First-principles data

Within HSE06 hybrid DFT, the (101) surface of Mg3PtAu2 (P4/mmm) (9.1 Å film) is found to have a WF of 3.78 eV.
The (100) facet of SbSeTe (C2/m, No. 12) (12.5 Å thick layer) was studied in MS2, where its WF equals 5.40 eV.
A neutral V_Pt center (next to 10 Pt and 2 Rh) in Pt7Rh2 (P-31m, No. 162) (cell size N_atoms = 27) was studied in r2SCAN meta-GGA, where its density of states within about 0.4 eV of the Fermi energy equals 1.432 states/eV per atom.
A Pd_Ir center (site 3 of 4) in CoGe2IrV2 (Pm, No. 6) (1-in-8 replacement) was studied in vdW-DF2, where its theoretical widest band gap in the vicinity of the Fermi level equals 0.451 eV and its theoretical E_LUMO − E_HOMO equals 0.000 eV.
The (110) facet of Co2CuPt2 (Imm2, No. 44) (4.3 Å thick layer) was studied in HSE06 hybrid DFT (remark: doubtful: the run may have ended in a false, metastable or unconverged electronic or spin state), where its WF equals 5.02 eV.
Within DFT (PBEsol), NiPt3Si4 (Pm, No. 6) is found to have a density of states within about 0.4 eV of the Fermi energy of 0.270 states/eV per atom, a polycrystalline shear modulus in the Voigt-Reuss-Hill approximation of 81.46 GPa, an E_Hill of 214.4 GPa, a max. Γ phonon freq. (computed cell) of 440.8 cm^-1, a mixing enthalpy with respect to Pnma NiSi and Pnma PtSi of -0.194 meV/atom and a ν_VRH of 0.316.
Within r²SCAN-L, the (100) surface of Ta2RuSi2 (C2/m) (8.6 Å film) (remark: doubtful: it includes the strain energy of another functional's geometry) is found to have a surface formation energy of 2.12 J/m^2.
Co4Ge4NbW3 (Pm, No. 6) was studied in rMS-RPBEl, where its density of states within about 0.4 eV of the Fermi energy equals 0.656 states/eV per atom.
CaIrPtSi2 (Cmme, No. 67) was studied in r²SCAN+SOC, where its density of states within about 0.4 eV of the Fermi energy equals 0.348 states/eV per atom.
Al3Cr4Fe8Ga (P-43m, No. 215) was studied in r2SCAN meta-GGA, where its net magnetic moment μ equals 1.88 μB/atom.
Ir3Co (Imm2) was studied in DFT (PBEsol), where its lattice constant a equals 2.692 Å, its length of lattice vector b equals 8.556 Å and its cell length c equals 4.638 Å.
Pb substituting for In (site 3 of 5) in In5Ga3P8 (Cm) (1 in 15) was studied in WC, where its theoretical widest band gap in the vicinity of the Fermi level equals 0.315 eV and its theoretical E_LUMO − E_HOMO equals 0.000 eV.
As substituting for Ge in LiNbO3-type ZnGeO3 (R3c) (1 in 8) was studied in AM05, where its net magnetic moment of the simulation cell (spin only) equals 0.904 μ_B and its largest local magnetic moment (spin contribution) equals 0.205 μ_B.
The (100) surface of Y4ScSb5 (I4/m) (9.6 Å film) was studied in DFT (PBEsol), where its density of states within about 0.2 eV of the Fermi energy equals 0.119 states/eV per atom.
Within r2SCAN meta-GGA, a Se_Sb center (next to 1 In and 5 Sn) in InSb3Sn2 (I4/mmm, No. 139) (1-in-15 replacement) is found to have a lattice constant a of 4.325 Å, a cell length c of 18.28 Å, an average bond length at the dopant site (6 nearest neighbors) of 3.026 Å and a volume change per atom of -0.654 %.
Within r2SCAN meta-GGA, CaBi2O4 (Fdd2) is found to have a theoretical direct gap E_g,dir of 1.790 eV.